Simulation summary

| Compound | Method | Formation energy (reference: atom in c-Si) [eV] | Migration barrier [eV] |
|---|---|---|---|
| Si hopping along Si¹⁺-Si²⁺-O at a Si(111)/SiO2 interface, model A (entry 15: Si-Si 2.33 Å, Si-O-Si 133°) | PET-MAD (a learned potential) | 3.01 | 1.16 |